DFT results

At the hybrid DFT (HSE06) level, the (10-10) facet of AlY4Zn3 (space group R-3m) (film thickness 4.3 Å) shows a density of states within about 0.2 eV of the Fermi level of 0.878 states/eV per atom.

According to DFT (r2SCAN), the (1 0 1) facet of MoV8 (space group I4/mmm) (film thickness 11.3 Å) has a work function of 3.9 eV.

According to DFT (r2SCAN), a neutral O interstitial in KVS2O8 (space group R-3) (36-atom cell, from the pure elements) (remark: doubtful: it includes the strain energy of another functional's geometry) has a defect formation energy of 0.3 eV.

According to DFT (r2SCAN), a neutral Al vacancy in Cu3AlTe4 (space group I-42m) (32-atom cell, from the pure elements) has a defect formation energy of 2.8 eV.

According to r2SCAN+SOC, CdSnS2 (space group P63mc) has a mean electron mass of 0.36 electron masses.

At the HISS level, NbW2 (space group Cmmm) shows a computed band gap of 0.0 eV.

At the DFT (PBEsol) level, the (1 1 0) facet of S4SnTi (space group Imma) (film thickness 5.0 Å) shows an ionization potential of 6.0 eV.

According to Stillinger-Weber (force field), CdHg6S4Te6Zn3 (space group Pm) has a shear modulus (Hill average) of 17.54 GPa, a Young's modulus (Hill average) of 47.76 GPa, a highest zone-centre vibration of the computed cell of 428.6 cm⁻¹, a Poisson's ratio (Hill average) of 0.361, a longitudinal speed of sound in a polycrystal of 3.359 km/s and a transverse speed of sound in a polycrystal of 1.565 km/s.